cubic Ag in Fm-3m, substitutional Cu on the Ag site at the (111) intrinsic stacking fault by r2SCAN (VASP) -> ΔV_rel at a site remote from the fault plane -5.2 Å3
In-Ga-Zn oxide (amorphous, 1:3:2 metal atomic ratio), H atom (neighbours Ga at 1.60 Å (which has 3 O), Zn at 1.82 Å (3 O); nearest O at 2.54 and 2.64 Å) at an O vacancy with one H 2.2 Å away (charge -1; as H on metal; the missing O was bonded to 3 Ga; the metals nearest to the vacant site are Ga at 1.6 Å, Ga at 1.6 Å, Ga at 2.5 Å, Ga at 3.2 Å and Ga at 3.3 Å) by LAK on r2SCAN geometries (remark: such values missed their lab check, which had only other elements; a learned potential made the glass; metals trap two of the electrons, and in HSE06 such forms are almost never as stable as charge +1) -> ²H quadrupole coupling constant C_Q 0.074 MHz, EFG tensor asymmetry 0.32
fluorinated monoclinic HfO2(-111), with 18.3 F per nm², reaction Hf(tfac)* + 3 F* → Hf vacancy + HfF3(tfac)(g) (tfac = trifluoroacetylacetonate) at a top Hf atom (originally bonded to 6 F; already out on the surface, 6.3 Å from its lattice site), in a rebuilt form of the surface, 1.31 nm² cell by RPBE//r2SCAN+rVV10 (remark: not checked against measurements; the surface has many rebuilt forms, and lower ones may exist; the surface is metastable, as it has a lower form) -> desorption energy (E_des) of the etch product 0.52 eV
the reaction AlHI2* → AlHI* + I* on Al/Cu-terminated θ-CuAl2(101) by harmonic transition-state theory on r2SCAN+rVV10//rev-vdW-DF2 (remark: the same calculation in rev-vdW-DF2 missed its lab check on barriers) -> log10 of the forward rate coefficient in s⁻¹ at 200 °C 12.3, log10 of the forward rate coefficient in s⁻¹ at 300 °C 12.3, log10 of the forward rate coefficient in s⁻¹ at 400 °C 12.3, log10 of the reverse reaction rate per site in s⁻¹ at unit coverages and 300 °C 11.4, log10 of the fraction of gas-phase collisions with the surface that lead to reaction at 300 °C 0.0
reaction Rh(cod)(Cp)* → Rh(cyclo[CCHCHCHCH])(cod)* + H* on Rh(111) precovered with 7.6 O per nm², 1.57 nm² cell, cod: 1,5-cyclooctadiene by optB88-vdW//rev-vdW-DF2 (remark: the same calculation in rev-vdW-DF2 missed its lab check on clean surfaces' barriers; the layer has a lower arrangement that the search missed; the layer rearranges into a higher form than its reference, and a lower one may exist; the search may have missed a lower arrangement of the layer; any barrier to entering the layer is left out) -> transition-state energy referenced to the vapour-phase reactant -0.95 eV
gas-phase protolysis Pt(CH3O)(CH3)2Cp + CH3OH → Pt(CH3O)2(CH3)Cp + CH4 by ωB97X-D3(BJ) -> ΔrS(298 K, 1 bar) -35.8 J/(mol K), ZPE contribution to the enthalpy of reaction -3.9 kJ mol⁻¹
V_O–F complex near the a-SiO2/a-InGaZnO4 interface, 2.2 Å deep in a-InGaZnO4, measured from interface 1 by HSE06 (remark: one site in one model; a lower structure may be missing; not checked against measurements) -> binding energy versus interstitial F 5.1 Å into amorphous InGaZnO4, positive if bound, p-type limit with EF at the a-InGaZnO4 VBM 2.15 eV, binding energy of F relative to interstitial F at 5.1 Å into the amorphous InGaZnO4, positive for bound, EF at the a-InGaZnO4 midgap 2.15 eV
chd* → cyclo[CH2CHCHCHCHCH]* + H* on Mo(110) with 1.8 CH2CHCHCH2 nm⁻² preadsorbed, 1.12 nm² cell, chd: 1,3-cyclohexadiene by harmonic transition-state theory on r2SCAN+rVV10//rev-vdW-DF2 (remark: the same calculation in rev-vdW-DF2 missed its lab check on clean surfaces' barriers; the layer has a lower arrangement that the search missed; may be too fast, as any rise to the separated fragments isn't counted) -> log10 of the forward rate coefficient in s⁻¹ at 200 °C 11.9, log10 of the forward rate coefficient in s⁻¹ at 300 °C 12.2, log10 of the forward rate coefficient in s⁻¹ at 400 °C 12.3
near-interface Ge dangling bond with two Si and one Ge back-bonds at SiO2 on strain-relaxed Si0.25Ge0.75(001), 1.4 Å into the Si0.25Ge0.75 from interface 1, total charge 0, reaction: Ge• + NH3 → Ge-NH2 + H by r2SCAN (remark: one path at one site in one model; the released atom ends up bonded, not free; an end point may not be fully relaxed; the products have a lower arrangement; not checked against measurements) -> final-state energy on the reaction path, measured from the unreacted neutral dangling bond and isolated NH3 0.98 eV
In-Ga-Zn oxide (amorphous, 2:1:2 metal atomic ratio), Zn atom (bonded to 4 O at 1.93 to 2.29 Å), sample 7, generated by quenching, no defect introduced by LAK on r2SCAN geometries (remark: such values missed their lab check; a learned potential made the glass) -> electric quadrupole interaction constant C_Q(⁶⁷Zn) 35.8 MHz
trigonal Te in P3_121, interstitial W (W_i) by HSE06 (remark: an unsure finite-size correction; a lower state may be missing; this method missed its lab check on levels) -> FWHM at 300 K of the luminescence from hole capture by a centre of charge 0 0.18 eV
gas-phase protolysis Pt(MeCp)(CH3)2I + HI → Pt(MeCp)(CH3)I2 + CH4 by PBE0-D3(BJ)//ωB97X-D3(BJ) (remark: the same calculation in ωB97M-V missed its lab check on transition metals' reaction enthalpies) -> H(products) − H(reactants) at 298 K -106.7 kJ mol⁻¹
amorphous In-Zn-O with In:Zn = 2:1, O atom (of a hydroxyl; neighbours In at 2.11 Å (which has 5 O), In at 2.28 Å (6 O); H at 0.994 Å; 0.99 Å from the defect) at interstitial H (charge +1; as a hydroxyl; nearest metals Zn at 2.5 Å, In at 2.6 Å, In at 2.6 Å, Zn at 2.7 Å and In at 2.8 Å), broadening of 1 eV, energy axis shifted so the ZnO peak matches experiment by r2SCAN with half a core hole (remark: such values missed their lab check; a learned potential made the glass) -> oxygen K-edge photoabsorption onset (defined by σ reaching 0.25 Mb) 532.52 eV, O K-edge XAS centroid (528–548 eV) 539.73 eV, energy position of peak 1 of 2 in the O K-edge X-ray absorption near-edge structure 534.4 eV, energy of the 2nd of 2 peaks in the O K-edge XANES 539.9 eV
H2 on the (211) surface of iridium precovered with 14.6 fluorine atoms per nm², 1.09 nm² of surface per periodic cell by rev-vdW-DF2 (remark: the layer has a lower arrangement that the search missed) -> total net Bader charge summed over the adsorbate atoms 0.01 e, change in work function due to adsorption 0.00 eV, highest-frequency harmonic mode of the adsorbate 4282 cm^-1
polar orthorhombic (Pca21) HfO2 with Sc on 6.25% of the cation sites and H on 3.12% of the anion sites, 0 GPa, Hf30Sc2O62H2 quasirandom supercell, single configuration, single domain, 1-axis on the long axis, 3-axis on the polarization vector as defined from cubic fluorite by LDA (remark: not checked against measurements) -> elastic tensor component C44 91 GPa, elastic tensor component C55 98 GPa, elastic tensor component C66 136 GPa
amorphous SiOCN with 11% H (modelled as Si40O40N18C10H14), reaction Si-N + H2S → Si-SH + H-N of one molecule with one Si-N bond, at the bond with the lowest transition state found by r2SCAN on r2SCAN+rVV10 geometries (remark: barely checked against measurements; the glass is a bond-switching model; probably about 0.2 eV too low, to judge by coupled cluster on molecules; the attacked bond doesn't fully break) -> barrier to reaction from the molecule's energetically most favourable state beside the bond 0.69 eV